Simulation summary

Q: What does r²SCAN give for orthorhombic Al<sub>2</sub>La<sub>3</sub>Sr (#26)?
A: The energy of formation is -0.26 eV/atom.

Task: estimate the r²SCAN+rVV10 result for rhombohedral CeS<sub>8</sub>Tl<sub>4</sub>Y<sub>3</sub> (#166).
Answer: energy of formation -1.72 eV/atom

Task: estimate the r²SCAN+rVV10 result for NaAcS2 (I41/amd).
Answer: energy of formation -2.11 eV/atom

Q: What does r²SCAN give for rhombohedral Au<sub>12</sub>Mg<sub>6</sub>Pt (#148)?
A: The energy of formation is -0.43 eV/atom.

Task: estimate the r²SCAN result for TlEuMo2O8 (P4/nnc).
Answer: energy of formation -2.29 eV/atom

Q: What does r²SCAN+rVV10 give for Cs₂CeS₂Cl₂ (I4/mmm)?
A: The energy of formation is -2.15 eV/atom.

Task: estimate the r²SCAN result for ScTiCu4Sn2 (P4/mmm).
Answer: energy of formation -0.20 eV/atom

Q: What does r²SCAN give for monoclinic Cl<sub>6</sub>Na<sub>2</sub>Ru (#14)?
A: The energy of formation is -1.36 eV/atom.